transition-state theory on ωB97M-V//r2SCAN+rVV10 run on hydroxylated α-cristobalite SiO2(101) with 4.9 single silanols per nm², reaction O-BCl2* + NH3 → O-BCl(NH2)* + HCl (co-reactant's ligand exchange; following O-H* + BCl3 → O-BCl2* + HCl; the grafted B is bonded to one O of the surface), slab model with a 1.63 nm² lateral cell (remark: r2SCAN+rVV10 missed its lab check on barriers; the products lie above the transition state) finished: log10 of the reaction rate per free site in s⁻¹ from the gas at 1 Torr and 400 °C = 4.4, log k (base 10, s⁻¹) referenced to the adsorbed state, T = 100 °C = -0.3, log k (base 10, s⁻¹) referenced to the adsorbed state, T = 200 °C = 2.6, log k (base 10, s⁻¹) referenced to the adsorbed state, T = 300 °C = 4.5, log k (base 10, s⁻¹) referenced to the adsorbed state, T = 400 °C = 5.9
transition-state theory on HSE06-D3(BJ)//r2SCAN+rVV10 run on bare Si(001)-2×1 surface, reaction Ge2H6(g) → GeH3* + GeH3* (dissociative adsorption; the two halves go to facing atoms of two dimer rows) at whichever two nearby dimer atoms give the lowest path (bare Si and bare Si), slab model with a 2.36 nm² lateral cell (remark: r2SCAN+rVV10 missed its lab check on barriers; a state with two lone dangling bonds may have a lower, spin-polarized form) finished: log10 of the reaction rate per free site in s⁻¹ from the gas at 1 Torr and 400 °C = 3.6, log10 of the reaction rate per free site in s⁻¹ from the gas at 1 Torr and 600 °C = 3.2, log10 of the reaction rate per free site in s⁻¹ from the gas at 1 Torr and 800 °C = 3.0, log10 of the reaction rate per free site in s⁻¹ from the gas at 1 Torr and 1000 °C = 2.9, log k (base 10, s⁻¹) referenced to the adsorbed state, T = 400 °C = 8.2, log k (base 10, s⁻¹) referenced to the adsorbed state, T = 600 °C = 9.2